HfNiTi2Si4 (Pm) was studied in PET-OMat-S (machine-learned potential) (remark: without LO-TO splitting), where its maximum zone-center phonon frequency (no LO-TO splitting) equals 455 cm⁻¹.

Within mBEEF, BeCdSe2 (Cm) (-2.25% biaxial strain in the (010) plane) is found to have an elastic strain energy of 9.651 meV per atom and an average in-plane normal stress (+ tensile, − compressive) of -2.964 GPa.

Hf2WAu (P4/mmm) was studied in PBEsol, where its single-crystal elastic constant C13 equals 136.3 GPa, its single-crystal elastic constant C33 equals 206.4 GPa, its single-crystal elastic constant C44 equals 73.30 GPa, its Hill-averaged Poisson ratio equals 0.346, its speed of sound (longitudinal, polycrystalline) equals 3.863 km s⁻¹ and its transverse sound velocity vt of the polycrystalline aggregate equals 1.873 km s⁻¹.

Within LDA, Ag6In (C2/m) (on the lattice of Ag6Al) is found to have an electronic density of states near the Fermi level (within about 0.2 eV) of 0.275 states/eV per atom.

titanium triselenide (TiSe3) (P2_1/m) was studied in HSE12, where its calculated VBM–CBM gap equals 0.73 eV.

Mg3Y (Pm-3m) was studied in PBEsol, where its cell volume per atom equals 24.8 Å³ per atom.

NbPO5 (P4/nmm) (+1.6% biaxial strain in the (100) plane) was studied in HSE06, where its lowest optical-branch frequency at the BZ center (negative for an imaginary mode) equals 78.25 cm⁻¹.

HfTaNbC3 (Imm2) (-1% uniaxial strain along [100]) was studied in r2SCAN+D3(BJ), where its electronic density of states near the Fermi level (within about 0.2 eV) equals 0.283 states/eV per atom.

Na2TiTeO6 (Fm-3m) was studied in mBEEF, where its ΔEf equals -2.15 eV per atom.

Ba2Al2O5 (C2/m) was studied in PET-OMAD-S (machine-learned potential), where its Hill-averaged shear modulus GH equals 58.67 GPa, its aggregate Young's modulus Y (VRH) equals 149.2 GPa, its Hill-averaged Poisson ratio equals 0.272, its speed of sound (longitudinal, polycrystalline) equals 5.898 km s⁻¹, its transverse sound velocity vt of the polycrystalline aggregate equals 3.303 km s⁻¹ and its Debye temperature from elastic constants equals 453.9 K.

Within LDA, MgMoCu2 (P4/mmm) is found to have an electronic density of states near the Fermi level (within about 0.2 eV) of 0.459 states/eV per atom and an average band velocity magnitude at EF of 5.533 10⁵ m/s.

Within r2SCAN, Ag2Ga2SeTe3 (C2) is found to have a ΔEf of -0.38 eV per atom.

Cd2C (Fm-3m) was studied in r2SCAN, where its cell volume per atom equals 16.5 Å³ per atom.

Within r2SCAN+rVV10, molybdenum dinitride (MoN2) (P6_3/mmc) (-2.4% strain applied along the [11-20] axis) is found to have a cell volume per atom of 9.3 Å³ per atom.

YZrCu2Ga2 (P-6m2) was studied in r2SCAN-L, where its cell volume per atom equals 17.9 Å³ per atom.

Ti2WAu (Ama2) was studied in HSE06 (remark: doubtful: the average over energy may be far from the value at the Fermi level itself, and can even change the other way), where its electronic density of states near the Fermi level (within about 0.2 eV) equals 0.456 states/eV per atom.